We ran BEEF-vdW on rev-vdW-DF2 geometries on an ordered monolayer of the phosphonic acid C11H25O3P (R-PO(OH)2 → RPO3H* + ½ H2, R = undecyl) on bare Cu(100) (3.94 molecules per nm², 1 per cell) (remark: this kind of calculation missed its lab check; such changes were mostly too negative) and found that its work-function modification Δϕ due to the coating is -1.14 eV.
We ran BEEF-vdW on rev-vdW-DF2 geometries on an ordered monolayer of the carboxylic acid C11H5F17O2 (R-COOH → RCOO* + H*, R = 1H,1H,2H,2H-perfluorodecyl, H* on a surface anion) on pristine m-HfO2(-111) (2.29 molecules per nm², 1 per cell) (remark: this kind of calculation missed its lab check; such changes were mostly too negative) and found that its work function change upon coating (vacuum level shift, no band bending) is -1.44 eV.
We ran BEEF-vdW on rev-vdW-DF2 geometries on an ordered monolayer of the carboxylic acid C5H10O2 (R-COOH → RCOO* + H*, R = butyl, H* on a surface anion) on pristine α-Al2O3(0001) (5.11 molecules per nm², 1 per cell) (remark: this kind of calculation missed its lab check; such changes were mostly too negative) and found that its work function change upon coating (vacuum level shift, no band bending) is -0.24 eV.